Simulation summary

ωB97X-D3(BJ) predicts that gaseous V(SMe)4⁺ (singlet, cation of: tetrakis(methanethiolato)vanadium) has a Hirshfeld partial charge on vanadium of 0.23 e, a least positive Hirshfeld charge on one methanethiolato ligand of 0.15 e and a most positive Hirshfeld charge on one methanethiolato ligand of 0.23 e.